Simulation summary

Within r2SCAN, orthorhombic Pca2₁ ZrO2 (lattice-matched to the polar phase's (001) plane under +1% biaxial strain, in its own preferred orientation by energy) (remark: not checked against measurements) is found to have a smallest pseudocubic lattice constant of 5.046 angstrom, a second-longest pseudocubic lattice parameter of 5.123 angstrom and a longest pseudocubic axis of 5.339 angstrom. Within HSE06, m-Hf0.5Zr0.5O2 (space group P21/c) with substitutional La at 3.12% and Ga at 3.12% of cation sites plus charge-compensating vacancies at 1.56% of O sites (zero external stress, random alloy modelled by one Hf15Zr15LaGaO63 SQS) (remark: not checked against measurements) is found to have a smallest pseudocubic lattice constant of 5.144 angstrom, a second-longest pseudocubic lattice parameter of 5.182 angstrom and a longest pseudocubic axis of 5.327 angstrom. antipolar o-HfO2 (Pbca) with Sn substituted at 37.5% of the cation sites (zero external stress, random alloy modelled by one Hf20Sn12O64 SQS) was studied in r2SCAN (remark: not checked against measurements), where its smallest pseudocubic lattice constant equals 5.005 angstrom, its second-longest pseudocubic lattice parameter equals 5.065 angstrom and its longest pseudocubic axis equals 5.213 angstrom. monoclinic (P21/c) Hf0.5Zr0.5O2 with Sm on 18.8% of the cation sites and compensating vacancies on 4.69% of the O sites (stress-free, one quasi-random Hf13Zr13Sm6O61 cell) was studied in HSE06 (remark: not checked against measurements), where its smallest pseudocubic lattice constant equals 5.230 angstrom, its second-longest pseudocubic lattice parameter equals 5.237 angstrom and its longest pseudocubic axis equals 5.367 angstrom. Within LDA, Hf0.5Zr0.5O2 in the orthorhombic Pbcn structure with 18.8% Sn substitution on the cation sublattice (zero external stress, random alloy modelled by one Hf13Zr13Sn6O64 SQS) (remark: not checked against measurements) is found to have a smallest pseudocubic lattice constant of 4.916 angstrom, a second-longest pseudocubic lattice parameter of 5.139 angstrom and a longest pseudocubic axis of 5.598 angstrom. Within r2SCAN, Hf0.5Zr0.5O2:Al (Pca2₁, 6.25% cation-site substitution, 1.56% of O sites vacant for charge balance) (in-plane cell vectors of the polar phase's (001) plane scaled by +3% biaxial strain, own orientation of lowest energy, one special quasi-random Hf15Zr15Al2O63 cell) (remark: not checked against measurements) is found to have a smallest pseudocubic lattice constant of 4.959 angstrom, a second-longest pseudocubic lattice parameter of 5.181 angstrom and a longest pseudocubic axis of 5.418 angstrom. monoclinic (P21/c) Hf0.5Zr0.5O2 with Ca on 6.25% of the cation sites and compensating vacancies on 3.12% of the O sites (stress-free, one quasi-random Hf15Zr15Ca2O62 cell) was studied in r2SCAN+rVV10 (remark: not checked against measurements), where its smallest pseudocubic lattice constant equals 5.128 angstrom, its second-longest pseudocubic lattice parameter equals 5.217 angstrom and its longest pseudocubic axis equals 5.298 angstrom. Within PBEsol, tetragonal (P42/nmc) Hf0.5Zr0.5O2 with Y on 6.25% of the cation sites and Ta on 6.25% of the cation sites (clamped to the polar phase's (001) plane at 0% biaxial strain, in its own lowest orientation, one quasi-random Hf14Zr14Y2Ta2O64 cell) (remark: not checked against measurements) is found to have a smallest pseudocubic lattice constant of 5.044 angstrom, a second-longest pseudocubic lattice parameter of 5.068 angstrom and a longest pseudocubic axis of 5.247 angstrom. antipolar o-Hf0.5Zr0.5O2 (Pbca) with Ce substituted at 3.12% of the cation sites (zero external stress, random alloy modelled by one Zr16Hf15CeO64 SQS) was studied in r2SCAN+rVV10, where its smallest pseudocubic lattice constant equals 5.028 angstrom, its second-longest pseudocubic lattice parameter equals 5.079 angstrom and its longest pseudocubic axis equals 5.249 angstrom. Yb-doped antipolar orthorhombic Pbca HfO2 with 18.8% Yb on the cation sites and 4.69% charge-compensating O vacancies on the O sites (zero external stress, random alloy modelled by one Hf26Yb6O61 SQS) was studied in r2SCAN+rVV10 (remark: not checked against measurements; the antipolar phase is strongly distorted), where its smallest pseudocubic lattice constant equals 5.064 angstrom, its second-longest pseudocubic lattice parameter equals 5.109 angstrom and its longest pseudocubic axis equals 5.194 angstrom. HfO2 (monoclinic, P21/c) (unstrained) was studied in LDA, where its smallest pseudocubic lattice constant equals 5.048 angstrom, its second-longest pseudocubic lattice parameter equals 5.142 angstrom and its longest pseudocubic axis equals 5.215 angstrom. HfO2, tetragonal, S.G. P42/nmc, cation sites 12.5% Al and 12.5% Ta (zero external stress, random alloy modelled by one Hf24Al4Ta4O64 SQS) was studied in PBEsol (remark: not checked against measurements; the tetragonal cell is distorted, and is tetragonal only on average), where its smallest pseudocubic lattice constant equals 5.002 angstrom, its second-longest pseudocubic lattice parameter equals 5.038 angstrom and its longest pseudocubic axis equals 5.211 angstrom. P42/nmc-phase HfO2 whose cation sites are 3.12% Ba and whose O sites are 1.56% vacant, the vacancies compensating the dopant (in-plane cell vectors of the polar phase's (111) plane scaled by -1% biaxial strain, own orientation of lowest energy, one special quasi-random Hf31BaO63 cell) was studied in r2SCAN+rVV10 (remark: not checked against measurements; the tetragonal cell is distorted, and is tetragonal only on average), where its smallest pseudocubic lattice constant equals 5.078 angstrom, its second-longest pseudocubic lattice parameter equals 5.084 angstrom and its longest pseudocubic axis equals 5.104 angstrom. Within r2SCAN+rVV10, P42/nmc-phase HfO2 whose cation sites are 6.25% Gd and whose O sites are 1.56% vacant, the vacancies compensating the dopant (in-plane cell vectors of the polar phase's (001) plane scaled by +3% biaxial strain, own orientation of lowest energy, one special quasi-random Hf30Gd2O63 cell) (remark: not checked against measurements; the tetragonal cell is distorted, and is tetragonal only on average) is found to have a smallest pseudocubic lattice constant of 5.055 angstrom, a second-longest pseudocubic lattice parameter of 5.187 angstrom and a longest pseudocubic axis of 5.408 angstrom. P42/nmc-phase ZrO2 whose cation sites are 3.12% Al and whose anion sites are 1.56% F (zero external stress, random alloy modelled by one Zr31AlO63F SQS) was studied in HSE06 (remark: not checked against measurements), where its smallest pseudocubic lattice constant equals 5.070 angstrom, its second-longest pseudocubic lattice parameter equals 5.070 angstrom and its longest pseudocubic axis equals 5.204 angstrom. Within r2SCAN, Al-doped antipolar orthorhombic Pbca HfO2 with 6.25% Al on the cation sites and 1.56% charge-compensating O vacancies on the O sites (in-plane cell vectors of the polar phase's (111) plane scaled by -1% biaxial strain, own orientation of lowest energy, one special quasi-random Hf30Al2O63 cell) (remark: not checked against measurements) is found to have a smallest pseudocubic lattice constant of 4.974 angstrom, a second-longest pseudocubic lattice parameter of 5.020 angstrom and a longest pseudocubic axis of 5.190 angstrom.